Computed values

formula; symmetry; case; method; remark; result
Ca4NF5; Immm, #71; -; DFT-r2SCAN; -; "one-dimensional rms displacement of Ca atoms at 0 K 0.047 Å; one-dimensional rms displacement of N atoms at 0 K 0.058 Å; one-dimensional rms displacement of F atoms at 0 K 0.065 Å"
Ba2PrSbO6; R-3; holes; r2SCAN+SOC; -; "thermopower at 900 K for a doping level of 1e+18 cm⁻³ 882 μV/K; thermopower at 900 K for a doping level of 1e+19 cm⁻³ 684 μV/K; thermopower at 900 K for a doping level of 1e+20 cm⁻³ 485 μV/K; thermopower at 900 K for a doping level of 1e+21 cm⁻³ 288 μV/K"
YCuW2O8; P-1; -; DFT-r2SCAN; -; static dielectric constant κ 17.2
In7GeIrO8; F-43m, #216; electrons; r2SCAN+SOC; The undoped crystal's own electrons and holes change the coefficient by 10 μV/K or more up to 10¹⁸ per cm³ at 900 K, and the second set's often at heavier doping and lower temperature too. Those values hang on the gap, and on giving electrons and holes the same relaxation time. r2SCAN usually makes a gap too narrow. HSE06 gives these bands a gap of 1.29 eV; "thermopower at 600 K for a doping level of 1e+18 cm⁻³ -325 μV/K; thermopower at 600 K for a doping level of 1e+19 cm⁻³ -151 μV/K; thermopower at 600 K for a doping level of 1e+20 cm⁻³ -51 μV/K"
SiAsS; P-1, #2; -; r2SCAN+rVV10 and r2SCAN; -; "Fröhlich coupling constant α for electrons 0.337; conduction-band polaron binding energy 19 meV; m*_pol (electron) 0.72 m_e; Frohlich coupling strength for holes 0.486; binding energy E_pol of a hole polaron 27 meV; effective mass of the hole polaron 1.4 m_e"
SnTeSe4; P2/m; -; r2SCAN+SOC; The undoped crystal's own electrons and holes change the coefficient by 10 μV/K or more up to 10²⁰ per cm³ at 300 K, up to 10²⁰ at 600 K and up to 10²¹ at 900 K, and the second set's often at heavier doping and lower temperature too. Those values hang on the overlap, and on giving electrons and holes the same relaxation time. r2SCAN can close a real gap. HSE06 gives these bands a gap of 0.22 eV; "intrinsic carrier conc. (T = 300 K) 2.2e+19 cm^-3; intrinsic carrier conc. (T = 600 K) 5.3e+19 cm^-3; intrinsic carrier conc. (T = 900 K) 9.5e+19 cm^-3"
Sr4Se3S; R-3m, #166; -; r2SCAN+rVV10; -; calculated min. direct gap 3.15 eV
InSe3; P1, #1; -; r2SCAN+rVV10; -; "phonon cut-off frequency ν_max 251 1/cm; first moment of the normalized phonon density of states 131 1/cm; ΘD from the first moment of the phonon DOS 251 K; largest phonon band gap 32 1/cm; zero-point energy (ZPE) 24.3 meV/atom; specific heat at constant volume at 298 K 0.272 J g⁻¹ K⁻¹"
TbS2; P21/c, #14; electrons; DFT-HSE06; -; "thermopower at 900 K for a doping level of 1e+18 cm⁻³ -488 μV/K; thermopower at 900 K for a doping level of 1e+19 cm⁻³ -309 μV/K; thermopower at 900 K for a doping level of 1e+20 cm⁻³ -133 μV/K"
CH3NH3AsO2·H2O; P21, #4; -; r2SCAN and r2SCAN+rVV10; signs depend on the cell's orientation; "Pockels tensor component r22 -0.85 pm/V; Pockels tensor component r63 -0.43 pm/V; Pockels tensor component r43 0.30 pm/V; Pockels tensor component r32 0.26 pm/V; Pockels tensor component r52 -0.24 pm/V; Pockels tensor component r12 0.22 pm/V"
HgP2; R3m; electrons; HSE06+SOC; -; "thermopower at 600 K for a doping level of 1e+18 cm⁻³ -520 μV/K; thermopower at 600 K for a doping level of 1e+19 cm⁻³ -351 μV/K; thermopower at 600 K for a doping level of 1e+21 cm⁻³ -62 μV/K"
ZrMgN2; Pnma, #62; electrons; HSE06+SOC; -; "thermopower at 300 K for a doping level of 1e+18 cm⁻³ -494 μV/K; thermopower at 300 K for a doping level of 1e+19 cm⁻³ -299 μV/K; thermopower at 300 K for a doping level of 1e+20 cm⁻³ -122 μV/K; thermopower at 300 K for a doping level of 1e+21 cm⁻³ -31 μV/K"
Al2Zn3Se6; R3, #146; temp. 300 K; DFT-r2SCAN; -; "lattice thermal conductivity κL in the a direction 6.4 W m⁻¹ K⁻¹; phonon thermal conductivity along b 6.4 W m⁻¹ K⁻¹; κL,c 7.0 W m⁻¹ K⁻¹"
Cr2MnZnO6; R3, #146; temp. 600 K; r2SCAN+U; -; "intragranular κ_lat along the a axis (grain size 100 nm) 4.3 W m⁻¹ K⁻¹; b-axis lattice thermal conductivity of a single 100 nm grain 4.3 W m⁻¹ K⁻¹; κL ∥ c (within one 100 nm grain) 3.8 W m⁻¹ K⁻¹"
Zn2TeO3F2; Pnma, #62; -; DFT-r2SCAN; -; "phonon contribution to the Helmholtz free energy (T = 50 K) 55 meV/atom; phonon contribution to the Helmholtz free energy (T = 100 K) 53 meV/atom; phonon contribution to the Helmholtz free energy (T = 200 K) 41 meV/atom; phonon contribution to the Helmholtz free energy (T = 298 K) 20 meV/atom; phonon contribution to the Helmholtz free energy (T = 600 K) -81 meV/atom; phonon contribution to the Helmholtz free energy (T = 1000 K) -271 meV/atom"
CuBiOS; P4/nmm, #129; -; DFT-r2SCAN; -; "first moment of the normalized bismuth partial phonon density of states 92 1/cm; first moment of the normalized copper partial phonon density of states 90 1/cm; first moment of the normalized oxygen partial phonon density of states 365 1/cm; first moment of the normalized sulfur partial phonon density of states 208 1/cm"